Crystal; Symmetry; Case; Method; Remark; Result
InGa5PAs5; Cm; -1.5% biaxial strain in the (010) plane; PBE+D3(BJ); -; "total energy per atom referenced to zero strain 4.890 meV atom⁻¹; half-trace of the in-plane stress tensor (compression negative) -2.200 GPa"
ordered In0.5Ga0.5P0.5As0.5; Cm; biaxially strained by -0.75% in the (001) plane; PBEsol+D3; -; "total energy per atom referenced to zero strain 0.969 meV atom⁻¹; half-trace of the in-plane stress tensor (compression negative) -0.887 GPa"
ordered Mg0.2Zn0.8O; R3m; biaxially strained by -1.5% in the (0001) plane; LDA; -; "total energy per atom referenced to zero strain 4.207 meV atom⁻¹; half-trace of the in-plane stress tensor (compression negative) -3.874 GPa"
stishovite (SiO2); P42/mnm; +4.5% uniaxial strain along [110], other dimensions held; non-SCC DFTB (tight binding); -; "total energy per atom referenced to zero strain 29.00 meV atom⁻¹; uniaxial stress (+ tensile, − compressive) 25.56 GPa"
ordered In0.5Ga0.5As; Cm; under uniaxial strain of +1.2% in the [100] direction; PBE; -; "total energy per atom referenced to zero strain 0.937 meV atom⁻¹; uniaxial stress (+ tensile, − compressive) 0.984 GPa"
In3GaSbAs3; Pmm2; +2% biaxial strain in the (001) plane; LDA; -; "total energy per atom referenced to zero strain 5.312 meV atom⁻¹; half-trace of the in-plane stress tensor (compression negative) 1.424 GPa"
rutile SnO2; P42/mnm; -1% biaxial strain in the (110) plane; rigid-ion Morse (force field); -; "total energy per atom referenced to zero strain 3.937 meV atom⁻¹; half-trace of the in-plane stress tensor (compression negative) -5.396 GPa"
chalcopyrite CuTlSe2; -; biaxially strained by -1.5% in the (110) plane; PET-OMAD-S (machine-learned potential); -; "total energy per atom referenced to zero strain 3.119 meV atom⁻¹; half-trace of the in-plane stress tensor (compression negative) -1.348 GPa"
Cu2InAlO4; C2/m; -1.6% uniaxial strain along [010]; LDA; -; "total energy per atom referenced to zero strain 1.857 meV atom⁻¹; uniaxial stress (+ tensile, − compressive) -3.050 GPa"
BiSb3Se2Te4; Cm; biaxially strained by -0.8% in the (001) plane; PBEsol; -; "total energy per atom referenced to zero strain 0.727 meV atom⁻¹; half-trace of the in-plane stress tensor (compression negative) -0.471 GPa"
rhombohedral perovskite cesium germanium trichloride; -; under uniaxial strain of +1.5% in the [1-100] direction; SevenNet-l3i5 (machine-learned potential); -; "total energy per atom referenced to zero strain 0.334 meV atom⁻¹; uniaxial stress (+ tensile, − compressive) 0.205 GPa"
cobalt(II) chloride; -; two-dimensional crystal, -0.75% uniaxial strain along the shortest lattice vector; SevenNet-0 (machine-learned potential); -; "total energy per atom referenced to zero strain 0.234 meV atom⁻¹; σ2D (uniaxial, tensile positive) -0.278 N/m"
Sn2OF2; C2/m; (001)-plane biaxial strain: +1%, cell clamped out of plane; LDA; -; "total energy per atom referenced to zero strain 0.943 meV atom⁻¹; half-trace of the in-plane stress tensor (compression negative) 0.904 GPa"
Mg2Zn3O5; Cm; -2.4% biaxial strain in the (001) plane; MACE-MPA-0 (machine-learned potential); -; "total energy per atom referenced to zero strain 6.693 meV atom⁻¹; half-trace of the in-plane stress tensor (compression negative) -3.620 GPa"
double perovskite La2CrFeO6; R-3; under uniaxial strain of -2% in the [0001] direction; MACE-MPA-0 (machine-learned potential); not the ground state; "total energy per atom referenced to zero strain 3.142 meV atom⁻¹; uniaxial stress (+ tensile, − compressive) -4.018 GPa"
calcium magnesium silicide; Pnma; under uniaxial strain of +2.4% in the [001] direction; PET-OMat-S+D3(BJ) (machine-learned potential); -; "total energy per atom referenced to zero strain 3.139 meV atom⁻¹; uniaxial stress (+ tensile, − compressive) 1.878 GPa"
Ba4Hf2ZrTiO12; I4mm; -1.5% uniaxial strain along [100], other dimensions held; PBE; -; "total energy per atom referenced to zero strain 3.357 meV atom⁻¹; uniaxial stress (+ tensile, − compressive) -4.756 GPa"
GeSi5; P3m1; (0001)-plane biaxial strain: +2%, cell clamped out of plane; PET-OMAD-S (machine-learned potential); -; "total energy per atom referenced to zero strain 10.20 meV atom⁻¹; half-trace of the in-plane stress tensor (compression negative) 3.896 GPa"
hexagonal La2O3; P-3m1; -3% biaxial strain in the (0001) plane; PET-MAD-S 1.6+D3(BJ) (machine-learned potential); -; "total energy per atom referenced to zero strain 23.20 meV atom⁻¹; half-trace of the in-plane stress tensor (compression negative) -8.062 GPa"
ZrPtSe2Te2; -; two-dimensional crystal, ε_biax = +3% in plane; r2SCAN; -; "total energy per atom referenced to zero strain 16.88 meV atom⁻¹; mean in-plane 2D stress (positive = tensile) 2.067 N/m"
YSc2AlN4; C2; (100)-plane biaxial strain: +1.5%, cell clamped out of plane; PET-MAD-S 1.6 (machine-learned potential); -; "total energy per atom referenced to zero strain 7.648 meV atom⁻¹; half-trace of the in-plane stress tensor (compression negative) 6.828 GPa"
zinc-blende indium bismuthide; -; (110)-plane biaxial strain: -2.4%, cell clamped out of plane; PET-OMat-S (machine-learned potential); -; "total energy per atom referenced to zero strain 10.19 meV atom⁻¹; half-trace of the in-plane stress tensor (compression negative) -1.819 GPa"
stannite-type CZTS; -; under uniaxial strain of +1.5% in the [001] direction; MACE-MPA-0 (machine-learned potential); -; "total energy per atom referenced to zero strain 0.561 meV atom⁻¹; uniaxial stress (+ tensile, − compressive) 0.600 GPa"
InGaO3; R3c; +3.6% shear deformation between [1-100] and [11-20]; PBEsol; -; "total energy per atom referenced to zero strain 3.719 meV atom⁻¹; τ_shear 2.981 GPa"